monoclinic HfO2 in P21/c, #14, point defect Ag_Hf, net spin moment: 0 μB for charge -1, 1 μB for charge -2
functional: DD-r2SCAN
remark: the host also self-traps holes; such values missed their lab check
vertical emission energy if radiative (hole capture at charge -2): 1.20 eV
vertical photoionization energy (hole release from charge -1): 3.69 eV